Formula; Space group; System; Method; Result; observed
K2CN2; C2/m; -; HSE; calculated least direct gap 4.62 eV; -
WGa2MgO4Se2; P3m1; -; r2SCAN+rVV10; formation energy -1.8 eV per atom; -
Ta2ZnO6 (001) surface; Pbcn; -; r²SCAN; surface energy 1.3 J/m²; -
KNa5O6; Amm2; -; DD-r2SCANH; calculated band gap 6.8 eV; -
Re3MoO8; P2; -; PBEsol with the coupling to phonons; Sommerfeld coefficient γ 10.31 mJ/(mol K²); -
V3P5; Cm; -; HSE; calculated band gap 0.0 eV; -
Ta4SrO8; R3m; -; r²SCAN; "width of the hyperbolic range of photon energy 0.23 eV; chroma C* 19; lightness L* 70; redness a* -12; yellowness b* 14; share of sunlight that a flat surface absorbs 69 %"; -
GeSe; P3m1; -; r2SCAN+D4; formation energy -0.2 eV per atom; GeSe (Pnma): formation enthalpy = -50.3 kJ/mol (298.15 K)
MgPt2Be2; P4/mbm; -; r²SCAN; bulk modulus 168 GPa; -
CuY2KO4; P-3m1; -; r²SCAN; formation energy -2.8 eV per atom; -
Zn3KRbTe4; Ima2; -; r2SCAN+rVV10; bulk modulus 23 GPa; -
Pb2NaIO6; Fm-3m; -; r²SCAN; calculated least direct gap 3.43 eV; -
Mg3AsP; R-3; -; HSE06+D3; "calculated least direct gap 1.44 eV; density 2.92 g/cm³"; -
Al3Co2Mn5V2 (114) surface; I-4m2; -; r²SCAN; surface energy 2.2 J/m²; -
WAlO4; Immm; -; r²SCAN; net magnetic moment 0.0 μB per atom; -
ordered GeTe0.6Se0.2S0.2; R3m; temperature: 300, bands: hse06, carriers: electrons, doping: 19; strained cells' levels (r2SCAN, without spin-orbit coupling); electrons' deformation potential 2.7 eV; -
SnAs2; Pbam; -; r2SCAN+rVV10; formation energy -0.1 eV per atom; -
alpha-NaAlO2; R-3m; -; r²SCAN; volume 9 Å³ per atom; -
Mo3HfAlO8; P63mc; -; r2SCAN+U; calculated band gap 3.0 eV; -
ordered Na3BiMgHg0.5Cd0.5O6; P2; temperature: 300; r²SCAN; lattice thermal conductivity along c at 300 K by the Boltzmann equation in r2SCAN 2.10 W/(m K); -
AlAg4Ba (11-20) surface; P-6m2; -; r²SCAN; surface energy 0.8 J/m²; -
ordered KGeTa0.5Nb0.5O5; Pna21; -; r²SCAN; "density 4.39 g/cm³; energy above competing phases 1 meV/atom; cohesive energy 5.73 eV/atom"; -
NiBe2O3; Cmc21; -; r²SCAN; "shear modulus 99 GPa; Young's modulus 254 GPa"; -
AlZn2CuSe4; I-42m; carriers: electrons; PBEsol, with the gap widened to HSE06's; "electronic permittivity with the gap widened to HSE06's 6.3; static permittivity with the gap widened to HSE06's 8.9"; -